Calculated properties

formula	space group	functional	hole effective mass m_h* in the (001) plane [m_0]	hole effective mass along the c axis [m_0]
SrGe7P12	R-3	r²SCAN	0.62	0.59
Li6MgO4	P4_2/nmc	r²SCAN	3.2	3.9